DFT results

Q: What does BEEF-vdW give for the (110) surface of half-Heusler TiRhSb (F-43m) (10.7 Å film)?
A: The electron affinity is 4.3 eV.

Task: estimate the SCAN+rVV10 result for an isolated sheet of TeSe2.
Answer: electron affinity 5.2 eV

Q: What does hybrid DFT (HSE06) give for the (101) surface of GeSi4 (I41/amd, no. 141) (slab thickness 11.5 Å, H-passivated)?
A: The electron affinity is 3.3 eV.

Task: estimate the r²SCAN+D3(BJ)-ATM result for the (11-20) surface of KPF6 (R-3) (3.7 Å film).
Answer: electron affinity 1.0 eV

Task: estimate the DFT (r2SCAN) result for a thin (010)-oriented layer of Tl2Se5 (slab thickness of about 12 Å).
Answer: electron affinity 4.4 eV

Task: estimate the hybrid DFT (HSE06) result for the (11-20) surface of InGa4N2As3 (R3m, no. 160) (film thickness 3.7 Å).
Answer: electron affinity 3.4 eV

Q: What does rVV10 give for an isolated sheet of W2Mo3S10 (Cm, no. 8) (layer count 2) (remark: doubtful)?
A: The electron affinity is 4.4 eV.

Q: What does DFT (r2SCAN) give for the (100) surface of Cd4SSe2Te (I-42m) (6.1 Å film)?
A: The electron affinity is 3.7 eV.

Q: What does rev-vdW-DF2 give for an isolated sheet of ZrSHCl (R3m, no. 160) (1 monolayer) (remark: doubtful)?
A: The electron affinity is 4.7 eV.

Q: What does HSE12s give for the (100) surface of Sc4TiO4Se4 (C2/m, no. 12) (film thickness 19.7 Å) (remark: doubtful)?
A: The electron affinity is 3.8 eV.

Q: What does DFT (r2SCAN) give for the (11-20) surface of MgZn2O3 (P-3m1) (4.5 Å film)?
A: The electron affinity is 4.4 eV.

Q: What does rev-vdW-DF2 give for the (010) surface of Al2Te3 (Cc) (19.0 Å film)?
A: The electron affinity is 4.1 eV.

Q: What does r²SCAN+D3(BJ) give for an isolated sheet of CaThI6 (C2/m, no. 12) (layer count 2)?
A: The electron affinity is 3.5 eV.

Task: estimate the hybrid DFT (HSE06) result for a thin (100)-oriented layer of CsBi2F7 (≈7-Å-thick layer with the outermost F substituted by H, indices in the ordered crystal's lattice basis).
Answer: electron affinity 2.5 eV

Task: estimate the hybrid DFT (HSE06) result for the (0001) surface of tysonite-type BiF3 (film thickness 3.6 Å).
Answer: electron affinity 4.1 eV

Task: estimate the WC result for the (100) surface of Ga4AlSb5 (I-4, no. 82) (film thickness 19.4 Å).
Answer: electron affinity 3.9 eV